r2SCAN+rVV10//rev-vdW-DF2 predicts that the dissociation of adsorbed CF₄ into adsorbed CF₃ and F on Ru(0001) (remark: not checked against measurements) has a reaction energy (each species adsorbed separately) of -0.81 eV.